Crystal, Symmetry, Case, Theory, Remark, Result
Ga2Al4P3As3, P3m1, -, r²SCAN, -, lattice constant a 3.930 Å; lattice constant c 19.41 Å
Cs2OsCl4Br2, No. 139, "neutral antisite chlorine on the bromine sublattice (Cl_{Br}), cell size N_atoms = 36", r²SCAN, -, net spin moment of the cell 8 μB; largest spin moment on one atom 1.558 μB
ZrTa3C4, No. 139, "neutral tantalum vacancy defect (Vac_{Ta}) (site 2 of 2), cell size N_atoms = 32", r²SCAN+D3(BJ)-ATM+SOC, -, density of states within about 0.4 eV of the Fermi level 0.230 states/eV per atom
ZrRh2Cu, P4/mmm, "Pt substituting for Cu, 1 in 8", optPBE-vdW, doubtful: it includes the strain energy of another functional's geometry, substitution energy -0.7 eV
SnAt2, -, "In substituting for Sn in a sheet, 1 in 12", SOGGA, -, ionization potential 4.8 eV
Ba2F2BrI, No. 99, "neutral interstitial fluorine (F_{i}), cell size N_atoms = 24", HSE06, doubtful, net spin moment of the cell 0.000 μB; largest spin moment on one atom 0.000 μB
MgRh4Zn2Ge, P4/mmm, -, PET-OMat-S (machine-learned potential), -, volume 14 Å³/atom
CaMgAuIn, Cmc21, -, PBEsol, -, density of states within about 0.2 eV of the Fermi level 0.431 states/eV per atom